Computed values

Q: What does MACE-MPA-0+D3(BJ) (machine-learned potential) give for ordered K$_{0.5}$Na$_{0.5}$CaBr$_{3}$ (R3) (remark: without LO-TO splitting)?
A: The maximum zone-center phonon frequency (no LO-TO splitting) is 198 cm⁻¹.

Task: estimate the HISS result for Ba$_{2}$TiMnO$_{6}$ (Fm$\bar{3}$m) (remark: not the ground state; without LO-TO splitting).
Answer: maximum zone-center phonon frequency (no LO-TO splitting) 760 cm⁻¹